Calculated properties

BiP3O4F4 (space group P1) was studied in rVV10 (remark: doubtful), where its hole mass (harmonic mean over directions) equals 1.802 m_e.
Within r²SCAN, ZrV3In2C2 (space group P3m1) is found to have a density of 7.124 g/cm³, a mean distance to the nearest neighbour of 2.294 Å, a lattice constant a of 3.104 Å, a lattice constant c of 13.91 Å and a mean distance from the Zr site to its 3 nearest neighbours of 2.279 Å.
Cu4Ni2Sn3Sb3 (space group No. 155) was studied in optB86b-vdW, where its density of states within about 0.4 eV of the Fermi level equals 0.416 states/eV per atom and its energy of mixing from Ni2SnSb and Cu2SnSb in the P-6m2 structure equals 4.954 meV/atom.
GaBPSb (space group No. 24) was studied in PET-OMat-S+D3(BJ) (machine-learned potential), where its volume equals 18.7 Å³ per atom.
ordered Si0.5Sn0.5 (space group No. 187) was studied in B1WC, where its calculated smallest direct gap equals 0.839 eV.
Within r²SCAN, Pb3HgSTe3 (space group Pm) is found to have a calculated band gap of 0.80 eV.
Sr2RuGa (space group No. 160) (biaxially strained by -0.75% in the (0001) plane) was studied in M06-SX, where its density of states within about 0.2 eV of the Fermi level equals 0.720 states/eV per atom and its mean Fermi velocity equals 4.169 10⁵ m/s.
Within TPSS, t-hafnium(IV) oxide is found to have a calculated band gap of 4.69 eV. Measurements on HfO2 (amorphous) find a band gap of 5.7 eV (electron energy loss spectroscopy).